gaseous RhFCl⁺, triplet, cation of: chlorofluororhodium / r2SCAN-D4//ωB97X-D3(BJ) (remark: the singlet is spin-contaminated, so the true gap is probably about twice this; a ground state's spin is unsure) / E(singlet) − E(triplet) 0.16 eV
O diffusion into the Ir(111) surface, 1.7 O atoms/nm², from its most stable site on the surface to that up to 2.15 Å deep / rev-vdW-DF2 / overall barrier height excluding zero-point energy 3.04 eV / barrier zero-point correction ΔZPE 0.01 eV / ν<sub>0</sub>(300 °C) 4.3e+12 s⁻¹
the reaction cyclo[C(C(C)2)CCC(CH3)(O)CHCH]* → cyclo[C(CC)CCC(CH3)(O)CHCH]* + C* on Ru(10-11) / rev-vdW-DF2 (remark: not checked against measurements) / reaction energy with each species adsorbed separately -0.71 eV
amorphous In-Zn-O with In:Zn = 1:3, H atom (neighbours Zn at 1.71 Å (which has 4 O), Zn at 2.13 Å (4 O); nearest O at 2.48 and 2.51 Å) with the most spin in its sphere at interstitial H (charge 0; as H on metal; nearest metals Zn at 1.7 Å, Zn at 2.1 Å, Zn at 2.5 Å, Zn at 2.8 Å and Zn at 3.1 Å) / HSE06 on r2SCAN geometries (remark: a learned potential made the glass; the structure isn't a minimum in HSE06; this form is never the stable one in HSE06) / l = 0 component of the spin population in the atom's PAW augmentation sphere 0.242 electrons
In-Ga-Zn oxide (amorphous, 1:1:4 metal atomic ratio), Ga atom (bonded to 4 O; 3.77 Å from the defect) at interstitial H (charge -1; as a hydroxyl; nearest metals Zn at 2.3 Å, In at 2.6 Å, Ga at 2.7 Å, In at 2.8 Å and Ga at 2.8 Å) / HSE06 on r2SCAN geometries (remark: such values missed their lab check; a learned potential made the glass; it may ionize in a larger cell; metals trap two of the electrons, and in HSE06 such forms are almost never as stable as charge +1; the sign means little, as η is near 1) / ⁷¹Ga quadrupolar coupling constant C_Q -14.6 MHz
the Σ33 (441)[1-10] symmetric tilt grain boundary in bcc W / DFT (r2SCAN) / radius of the largest empty sphere, measured to the nearest atom center 2.14 Å
two-atom system of uncharged N and Te in free space, lowest electronic state found / scalar-relativistic r2SCAN / HOMO level at 1 Å separation -4.10 eV / HOMO level at 1.1 Å separation -3.78 eV / HOMO level at 1.2 Å separation -3.82 eV / HOMO level at 1.3 Å separation -3.97 eV / HOMO level at 1.4 Å separation -4.17 eV / HOMO level at 1.5 Å separation -4.41 eV
gas-phase dissociative ionization e⁻ + SiPh(OMe)2 → SiPh(OMe) + OCH3⁺ (rearranged) + 2 e⁻ / B2GP-PLYP-D3(BJ)//ωB97X-D3(BJ) (remark: not checked against measurements) / thermochemical threshold E<sub>th</sub>(0 K) 10.43 eV
4H-SiC in P63mc, F on C's site next to interstitial N, 4H polytype, charge +1, spin 1/2, on the hexagonal site of C, about Cs symmetry, nucleus: Si with 4 C at 1.88 Å, 4.26 Å from the atom with the most spin / DD-PBE0 on HSE06 geometries (remark: a lower, rearranged state exists; the isotropic part lacks core polarization) / isotropic HFCC of ²⁹Si -12.0 MHz / ²⁹Si anisotropic hyperfine parameter b (with A∥ = a + 2b) -4.16 MHz
Sn at the coincidence interface of Rh(111) with O-terminated α-quartz SiO2(0001), substituting on the most compressed Rh site, one solute atom per 0.81 nm², matched at 13:4 surface cells, rotated by 13.9°, SiO2 strained by -1.5% and -1.5% / DFT (r2SCAN) (remark: not checked against measurements; an idealized interface, with no sites tried inside the SiO2) / solute segregation energy, referenced to a substitutional site in bulk Rh (negative values favour segregation) -0.83 eV
an isolated pair of neutral F and Co atoms, lowest electronic state found, spin-unrestricted / scalar-relativistic r2SCAN / ⟨S²⟩(R = 0.9 Å) 2.00 / ⟨S²⟩(R = 1 Å) 2.01 / ⟨S²⟩(R = 1.1 Å) 2.01 / ⟨S²⟩(R = 1.2 Å) 2.01 / ⟨S²⟩(R = 1.3 Å) 2.01 / ⟨S²⟩(R = 1.4 Å) 2.01
β-silicon nitride, Ti substitutional on Si (Ti<sub>Si</sub>), charge -1, spin 1/2, about Cs symmetry, nucleus: Si with 4 N at 1.67 to 1.74 Å, 2.99 Å from the atom with the most spin, mean of 2 alike / hybrid DFT (HSE06) / Voronoi spin population of the atom 0.007 electrons / local s-channel spin population (PAW-sphere projection) 0.003 electrons / spin-up minus spin-down p occupation in the atom's PAW sphere 0.004 electrons
gas-phase dissociative ionization e⁻ + IrCp(PMe3) → IrCp⁺ + PMe3 + 2 e⁻ / ωB97M-V//ωB97X-D3(BJ) (remark: not checked against measurements) / thermochemical threshold E<sub>th</sub>(0 K) 9.25 eV
gaseous SiHCl2, name: dichlorosilyl radical / PBE0-D3(BJ)//ωB97X-D3(BJ) (remark: not checked against measurements) / IP_vert 9.00 eV / vertical first electron affinity 1.36 eV / VDE of the anion 2.93 eV
the gas-phase dissociative ionization e⁻ + HOI → OH + I⁺ + 2 e⁻ / ωB97M-V//ωB97X-D3(BJ) (remark: not checked against measurements) / thermochemical threshold E<sub>th</sub>(0 K) 12.25 eV
N(CH<sub>3</sub>)<sub>3</sub> loss from AlH(N(CH<sub>3</sub>)<sub>3</sub>)* to give AlH* + N(CH<sub>3</sub>)<sub>3</sub>* on copper (111) / RPBE//rev-vdW-DF2 (remark: this method puts whole depositions too far uphill) / reaction energy with each species adsorbed separately 0.56 eV
gaseous CH3C(CH2)(CH3)OH / ωB97M-V//ωB97X-D3(BJ) (remark: not checked against measurements) / ionization energy (adiabatic, cation rearranged) 5.74 eV
gas-phase reaction Mo(NtBu)2(NMe2)2 + H2O → Mo(NtBu)2(NMe2)(OH) + HNMe2 / transition-state theory on PBE0-D3(BJ) (remark: not checked against measurements; the barrier from the reactants' complex may be much higher) / log10 of the pseudo-first-order rate coefficient (s⁻¹) at 200 °C under 100 Pa of the co-reactant 0.0 / log10 of the pseudo-first-order rate coefficient (s⁻¹) at 300 °C under 100 Pa of the co-reactant 0.3 / log10 of the pseudo-first-order rate coefficient (s⁻¹) at 400 °C under 100 Pa of the co-reactant 0.5
the gas-phase reaction Al(CH3CH(CH3)O)Cl2 → Al(CH3)Cl2 + CH3CHO / CCSD(T)//PBE0-D3(BJ) (remark: not checked against measurements) / Δ<sub>r</sub>H(298 K) 162.5 kJ mol⁻¹
single Rh_ad on clean NiSi(010) (standard Pnma setting, b shorter than a and c), including any reaction with the surface / RPBE (remark: the same calculation in r2SCAN+rVV10 missed its lab check; it reacts with the surface, and a lower structure may well be missing; the thin slab distorts; the surface is metastable, as it has a lower form) / energy released on adsorbing a free atom from vacuum (positive if exothermic) 6.02 eV
amorphous InGaZnO4, Ga atom (bonded to 4 O at 1.82 to 1.88 Å), defect-free, quenched sample 2 / LAK on r2SCAN geometries (remark: such values missed their lab check; a learned potential made the glass) / ⁷¹Ga quadrupolar coupling constant C_Q 16.0 MHz
the gas-phase reaction Hf(OtBu)4 + H2O → Hf(OH)(OtBu)3 + tBuOH / PBE0-D3(BJ) (remark: not checked against measurements) / ΔH<sub>rxn</sub> at 298 K 15.4 kJ mol⁻¹ / reaction entropy at 298 K and 1 bar 23 J/(mol K)
neutral Si–Ge bond hydrolysis in Si(SiH<sub>3</sub>)<sub>2</sub>(OH)–GeH<sub>3</sub> (SiGe cluster model) in water, 3 further explicit waters, in pure water, direct path with no adduct / PBE0-D3(BJ)/SMD//B3LYP-D4 (remark: this method missed its lab check; ωB97M-V's barriers for Ge and SiGe are far above those from measured etch rates) / overall free-energy barrier ΔG‡ (25 °C, largest climb from the reactants or any earlier minimum) 73.4 kJ mol⁻¹ / log10 of the pseudo-first-order Eyring rate constant per bond in s⁻¹ at 25 °C in pure water -0.1
Ge(100)-(2×1), with one OH and one H on each dimer, and every OH on the same side of the row, band of the Ge-O stretch of O bonded to Ge and Hf (mixed with the Hf-O stretch of O bonded to Ge and Hf; one mode per cell) at the reacting site after the step O-H* + Hf(NEtMe)4 → O-Hf(NEtMe)3* + HNEtMe, 1.3 nm² cell / rev-vdW-DF2 (remark: the product may have lower forms) / mean bond length ⟨r⟩ of the stretching bonds 1.784 Å
first intermediate in the aqueous cleavage of the Si-O bond of SiF3-OB(OH)3⁻ (a cluster model of borosilicate glass) by OH⁻, 3 further explicit waters, etchant at 1 mol/L, associative path; at this point: adduct / ωB97M-V/SMD//B3LYP-D4 (remark: continuum solvation is poor at so high a charge) / Si(central)–O(leaving) Wiberg index 0.75 / IAO partial charge of the central Si 1.97 e / IAO atomic charge on the departing O atom -0.92 e
cubic rhodium in Fm-3m, No. 225, As_Rh at the (111) CTB / DFT (r2SCAN) / arsenic Bader net charge at the nearest site to the fault plane 0.11 e / nearest-neighbor distance of As on the site nearest the fault plane 2.691 Å / net atomic charge of As from Bader analysis, far from the fault 0.12 e / shortest interatomic distance to As at a site far from the fault 2.685 Å / defect relaxation volume away from the fault, in the bulk-like region 0.9 Å³
In-Ga-Zn oxide (amorphous, 1:3:6 metal atomic ratio), O atom (bonded to 1 In, 2 Ga and 1 Zn; 2.89 Å from the defect) at an O vacancy (charge 0; the missing O was bonded to 1 Ga and 2 Zn; nearest metals Zn at 1.6 Å, Ga at 1.6 Å, Zn at 2.2 Å, Zn at 2.6 Å and Ga at 3.3 Å) / DFT (r2SCAN) (remark: not checked against measurements; a learned potential made the glass; with the core hole its sign may differ) / initial-state chemical shift of the O 1s binding energy from its mean in the defect-free film 0.19 eV / change in the atom's initial-state O 1s binding energy on introducing the defect -0.11 eV
amorphous Ta2O5 with 4.7 OH per nm², reaction MoCl5 → MoCl4* + Cl* at a full inhibitor layer of acetic acid (bound by AcOH + OH* → C2H3O2* + H2O; 3.9 per nm²), 1.27 nm² cell, gas at 10 Pa / transition-state theory on r2SCAN+rVV10 (remark: not checked against measurements; a lower path may exist; from a constrained structure, not a true saddle; one patch of a glass that a learned potential made; the product can fall back, so it assumes a further step that takes 1 s; the reference layer relaxed to a lower form; the slab has a lower form; the top may be a constrained point on the way into the layer; with estimated vibrations) / log10 of the net turnover frequency in s⁻¹ at 250 °C, neglecting competing reactions -6.4 / log10 of the net turnover frequency in s⁻¹ at 400 °C, neglecting competing reactions -7.7 / log10 of the net turnover frequency in s⁻¹ at 550 °C, neglecting competing reactions -8.7
amorphous HfO<sub>2</sub> with 6.7 OH/nm², reaction Hf(NMe2)4 → HfC8H24N4(H)* (in which the surface's O-H bond parts, with what it took from the surface in brackets; Hf(NMe2)4 = tetrakis(dimethylamido)hafnium) at a full inhibitor layer of ethanol (bound by EtOH + OH* → C2H5O* + H2O; 5.9 per nm²), less one molecule per cell,, 1.19 nm² cell / rev-vdW-DF2//r2SCAN+rVV10 (remark: not checked against measurements; one patch of a glass that a learned potential made) / apparent activation energy relative to the separated reactants 0.02 eV / energy barrier with respect to the adsorbed state 0.71 eV / change in transition-state energy on inhibition, inhibited minus uninhibited, most favourable site on each surface 1.89 eV
gaseous Ir(dmae)⁺, doublet, cation of: (2-dimethylaminoethoxo)iridium / ωB97X-D3(BJ) / Ir Hirshfeld charge 0.46 e / Hirshfeld charge on the 2-dimethylaminoethoxo ligand 0.54 e / spin population (Hirshfeld) of the iridium atom 0.79 / Hirshfeld spin population on the 2-dimethylaminoethoxo ligand 0.21
zirconium-doped Pca2_1 HfO<sub>2</sub> (75% of cation sites) with the dopants filling neighbouring cation planes perpendicular to the polar c axis successively, stress-free, Zr24Hf8O64 cell / r2SCAN+rVV10 (remark: not checked against measurements) / K<sub>VRH</sub> 217 GPa / Hill-averaged shear modulus 113 GPa
cubic SrTiO3 in Pm-3m, La on Sr's site / DD-RSH-CAM / d<sub>min</sub>(La–O), q = +1 2.69 Å / La off-site displacement, q = +1 0.02 Å / d<sub>min</sub>(La–O), q = 0 2.57 Å / La off-site displacement, q = 0 0.00 Å